r²SCAN+U run on MnP2O6 (C2/c) finished: one-dimensional rms displacement of Mn atoms at 298 K = 0.088 Å, one-dimensional rms displacement of P atoms at 298 K = 0.079 Å, one-dimensional rms displacement of O atoms at 298 K = 0.104 Å
r²SCAN run on Ca6 S5 Se1 (C2/m), 300 K finished: median heat-carrier MFP = 48 nm, median vg (heat carriers) = 3.1 km/s, median τph (heat carriers) = 14 ps
r²SCAN run on In1 La2 Pd2 (P4/mbm) finished: ħω_max = 18 meV
r²SCAN + spin-orbit coupling run on Al1 Ga1 Sr1 Te4 (P4/nbm) (remark: The undoped crystal's own electrons and holes change the coefficient by 10 μV/K or more up to 10¹⁸ per cm³ at 900 K, and the second set's often at heavier doping and lower temperature too. Those values hang on the gap, and on giving electrons and holes the same relaxation time. r2SCAN usually makes a gap too narrow. HSE06 gives these bands a gap of 1.33 eV) finished: intrinsic Seebeck coefficient along the a axis at 600 K = -521 μV K⁻¹, intrinsic Seebeck coefficient along the a axis at 900 K = -368 μV K⁻¹, intrinsic Seebeck coefficient along the c axis at 600 K = -313 μV K⁻¹, intrinsic Seebeck coefficient along the c axis at 900 K = -266 μV K⁻¹